{"compound": "hydroxylated wurtzite ZnO(0001), with 5.6 bridging OH per nm²", "system": "surface Zn atom (bonded to 3 O, and to Cl of the adsorbate; 1.3 Å below the adsorbate-free surface's top heavy atom) beside intact adsorbed MoO2Cl2, coverage 0.92 per nm²", "method": "r2SCAN ΔSCF on r2SCAN+rVV10 geometries", "remark": "its lab check passed, but had no case like this; the slab has an unscreened polarization field; partly dissociated, with a bond stretched by over 18%; a bond of the surface opens", "final-state contribution to the Zn 2p3/2 core-level shift relative to the substrate peak [eV]": 0.06}